Computed values

| Formula | Symmetry | Theory | V$_{zz}$(Li) [×10²¹ V/m²] | V$_{zz}$(Sc) [×10²¹ V/m²] | (V$_{xx}$ − V$_{yy}$)/V$_{zz}$ at the Sc site | Sc NQCC (absolute value) [MHz] | max. NQR freq. (Sc) [MHz] |
|---|---|---|---|---|---|---|---|
| Pu2ScLiS4 | P2/m, monoclinic | r2SCAN | 0.02 | -0.87 | 0.28 | 4.61 | 0.981 |